TiCuZn11 (space group C2/m) was studied in r²SCAN, where its plasma frequency equals 4.20 eV, its rms Fermi velocity equals 6.53 ×10⁵ m/s, its resistivity times mean free path equals 19.9 ×10⁻¹⁶ Ω m², its lowest plasma frequency equals 3.65 eV, its highest plasma frequency equals 4.98 eV and its resistivity times mean free path along best axis equals 15.1 ×10⁻¹⁶ Ω m².
rhombohedral Cu4Zn3Ga2 (space group R-3m) was studied in r²SCAN, where its shear modulus equals 35.5 GPa, its Young's modulus equals 96.4 GPa, its Poisson ratio equals 0.36, its density equals 7.99 g/cm³, its hydrostatic bulk modulus equals 113 GPa and its universal anisotropy index equals 6.4.
Ni5Pt6Sn (space group Immm) was studied in r²SCAN, where its calculated band gap with spin-orbit coupling equals 0.00 eV.
Within r²SCAN, rhombohedral SrLa2Pd9 (space group R-3m) is found to have a permittivity at 633 nm (ε1) of -2.8 and a permittivity at 633 nm (ε2) of 22.
Within r2SCAN+rVV10, trigonal Bi2SbTe3 (space group P-3m1) is found to have a colour CIELAB (L*) of 88, a colour CIELAB (a*) of 0.00, a colour CIELAB (b*) of -3 and a colour CIELAB (C*) of 3.
Within r²SCAN, germanium-III is found to have an elastic constant (C11) of 170 GPa, an elastic constant (C12) of 18.0 GPa, an elastic constant (C13) of 27.8 GPa, an elastic constant (C33) of 95.9 GPa, an elastic constant (C44) of 56.7 GPa and an elastic constant (C66) of 46.2 GPa.
Within r2SCAN+rVV10, CaYSe2 (space group R-3m) (remark: metallic, and in good metals electrons carry most of the heat) is found to have an electronic thermal conductivity by Wiedemann Franz at 300 K (r2SCAN) of 26 W/(m K), a bulk over shear modulus of 1.57, a longitudinal sound speed of 5.12 km/s, a transverse sound speed of 3.00 km/s, a mean sound speed of 3.33 km/s, a Debye temperature of 341 K and a minimum lattice thermal conductivity of 0.73 W/(m K).
Within r2SCAN+U+rVV10, monoclinic KTlCoI4 (space group P21/m) is found to have a mean Bader charge (K) of 0.84 e, a mean Bader charge (Tl) of 0.65 e, a mean Bader charge (Co) of 0.87 e and a mean Bader charge (I) of -0.59 e.
Within r2SCAN+rVV10, monoclinic Re3IBr8 (space group Cm) is found to have an energy above hull of 0.0 meV/atom, a cohesive energy of 3.51 eV/atom, a density of 5.94 g/cm³ and a formation energy with spin-orbit coupling of -0.379 eV/atom.
Within r2SCAN+U+rVV10 shifted to the HSE06 gap, monoclinic MnH2F6 (space group C2/c) is found to have a refractive index at 589 nm (at 38° from a) of 1.54, a refractive index at 589 nm (along b) of 1.60 and a refractive index at 589 nm (at 30° from c) of 1.63.
monoclinic BaGaWO5 (space group C2/c) was studied in r2SCAN+U, where its distance to the next valence band of its spin equals 0.00 eV.
LiCuSnO4 (space group C2/m) was studied in r²SCAN, where its energy above hull equals 61 meV/atom, its cohesive energy equals 4.34 eV/atom, its density equals 5.32 g/cm³ and its formation energy with spin-orbit coupling equals -1.469 eV/atom.
tetragonal Y8Si5As (space group I-4) was studied in r²SCAN, where its wavelength (dip in reflectance) equals 420 nm and its reflectance (dip in reflectance) equals 36 %.
Within r2SCAN+U, triclinic CuCoAs2O7 (space group P1) is found to have an elastic constant (C24) of 0.9 GPa, an elastic constant (C25) of 2.6 GPa, an elastic constant (C26) of 29.5 GPa, an elastic constant (C34) of -4.5 GPa, an elastic constant (C35) of -2.2 GPa and an elastic constant (C36) of 13.5 GPa.
orthorhombic WNiPt (space group Imm2) was studied in r²SCAN, where its volume equals 13.7 Å³/atom.
orthorhombic Rb2VAs2 (space group Ibam) was studied in r2SCAN+rVV10, where its energy of formation equals -0.65 eV/atom.